Calculated properties

Q: What does PET-OMat-S (machine-learned potential) give for the (001) nickel(II) tungstate surface in P2/c (7.3 Å film)?
A: The surface energy σ is 1.37 J/m^2.

Q: What does PBE give for the (100) LaCu<sub>2</sub>Ge<sub>2</sub> surface in I4/mmm (4.2 Å film) (remark: doubtful: it includes the strain energy of another functional's geometry)?
A: The surface energy σ is 1.35 J/m^2.

Task: estimate the MACE-MPA-0+D3(BJ) (machine-learned potential) result for the (0001) corundum-type gallium(III) oxide surface (4.5 Å film).
Answer: surface energy σ 1.47 J/m^2

Q: What does PBEsol give for the (010) Ga<sub>2</sub>AlPAs<sub>2</sub> surface in Cm (7.9 Å film)?
A: The surface energy σ is 0.77 J/m^2.

Task: estimate the revPBE+D3(BJ) result for the (111) pyrite-type magnesium ditelluride surface (12.3 Å film) (remark: doubtful: it includes the strain energy of another functional's geometry).
Answer: surface energy σ 1.08 J/m^2

Q: What does PBE give for the (10-10) NbMnGe surface in P-62m (5.5 Å film) (remark: doubtful: it includes the strain energy of another functional's geometry)?
A: The surface energy σ is 2.22 J/m^2.

Q: What does PBEsol give for the (010) surface of InAl2AsBi2 in Cm (4.5 Å film) (remark: doubtful: it includes the strain energy of another functional's geometry)?
A: The surface energy σ is 0.43 J/m^2.

Task: estimate the PBEsol result for the (010) surface of In3Ga2P4As in Imm2 (8.1 Å film).
Answer: surface energy σ 0.70 J/m^2

Q: What does PBEsol give for the (010) surface of Ge2BiSbTe5 in Cm (12.3 Å film) (remark: doubtful: it includes the strain energy of another functional's geometry)?
A: The surface energy σ is 0.26 J/m^2.

Q: What does PBEsol give for the (100) surface of CoNiSi2 in Pmn21 (6.3 Å film)?
A: The surface energy σ is 2.33 J/m^2.

Task: estimate the r2SCAN result for the (110) surface of AgPAsI in Pmm2 (8.2 Å film) (remark: doubtful: it includes the strain energy of another functional's geometry).
Answer: surface energy σ -0.13 J/m^2

Q: What does PBEsol give for the (001) Ta<sub>2</sub>NbSi<sub>6</sub> surface in C222 (19.7 Å film)?
A: The surface energy σ is 2.65 J/m^2.

Task: estimate the BLYP result for the (010) surface of WMoSi4 in Cmmm (15.6 Å film) (remark: doubtful: it includes the strain energy of another functional's geometry).
Answer: surface energy σ 1.58 J/m^2

Q: What does PET-OMAD-S (machine-learned potential) give for the (10-10) Au<sub>2</sub>CuSn<sub>3</sub> surface in P-3m1 (11.1 Å film)?
A: The surface energy σ is 0.72 J/m^2.

Q: What does PBE give for the (11-20) Na<sub>2</sub>HCl surface in R-3m (3.7 Å film) (remark: doubtful: it includes the strain energy of another functional's geometry)?
A: The surface energy σ is 0.23 J/m^2.

Task: estimate the PBE result for the (001) silver(I,III) oxide surface in P2<sub>1</sub>/c (5.4 Å film).
Answer: surface energy σ 0.78 J/m^2

Q: What does PBE give for the (100) surface of MgPb in Pmma (13.3 Å film) (remark: doubtful: it includes the strain energy of another functional's geometry)?
A: The surface energy σ is 0.35 J/m^2.

Task: estimate the revPBE result for the (010) lithium metatitanate surface in C2/c (12.8 Å film) (remark: doubtful: it includes the strain energy of another functional's geometry).
Answer: surface energy σ 1.80 J/m^2

Q: What does PBE give for the (100) Ti<sub>4</sub>CS surface in I-4m2 (6.7 Å film)?
A: The surface energy σ is 1.11 J/m^2.

Task: estimate the RPBE result for the (010) ordered Mg<sub>0.75</sub>Zn<sub>0.25</sub>O surface in C2/m (4.5 Å film) (remark: doubtful: it includes the strain energy of another functional's geometry).
Answer: surface energy σ 1.83 J/m^2

Task: estimate the r2SCAN result for the (001) beta-InGaO<sub>3</sub> surface (5.9 Å film).
Answer: surface energy σ 1.36 J/m^2

Q: What does LDA give for the (110) FeNiB surface in Fmmm (3.6 Å film) (remark: doubtful: it includes the strain energy of another functional's geometry)?
A: The surface energy σ is 3.22 J/m^2.

Q: What does optB88-vdW give for the (11-20) ordered Sr<sub>0.2</sub>Ca<sub>0.8</sub>S surface in R-3m (6.1 Å film) (remark: doubtful: it includes the strain energy of another functional's geometry)?
A: The surface energy σ is 1.20 J/m^2.

Task: estimate the PBE result for the (100) MnP-type zirconium monotelluride surface (3.7 Å film).
Answer: surface energy σ 1.20 J/m^2

Q: What does revPBE give for the (100) surface of HfTi3 in Imm2 (6.0 Å film) (remark: doubtful: it includes the strain energy of another functional's geometry)?
A: The surface energy σ is 1.86 J/m^2.

Q: What does PBE give for the (010) surface of AgInSn in Cm (6.4 Å film)?
A: The surface energy σ is 0.44 J/m^2.

Q: What does r²SCAN+D3(BJ) give for the (110) Li<sub>2</sub>ClF surface in P4/mmm (21.2 Å film)?
A: The surface energy σ is -0.12 J/m^2.

Task: estimate the PBEsol result for the (001) MgZn<sub>2</sub>O<sub>3</sub> surface in Immm (9.0 Å film).
Answer: surface energy σ 1.75 J/m^2

Task: estimate the PW91 result for the (101) CuAl2-type AgIn<sub>2</sub> surface (6.6 Å film) (remark: doubtful: it includes the strain energy of another functional's geometry).
Answer: surface energy σ 0.54 J/m^2

Task: estimate the PBE result for the (11-20) ordered In<sub>0.75</sub>Al<sub>0.25</sub>N surface in P3m1 (6.9 Å film) (remark: doubtful: it includes the strain energy of another functional's geometry).
Answer: surface energy σ 1.20 J/m^2

Q: What does CHGNet 0.3.0 (machine-learned potential) give for the (11-20) ferroelectric lithium tantalate surface (10.3 Å film)?
A: The surface energy σ is 0.95 J/m^2.

Task: estimate the PBE result for the (100) sodium bismuth sulfide surface in Fdd2 (4.1 Å film).
Answer: surface energy σ 0.22 J/m^2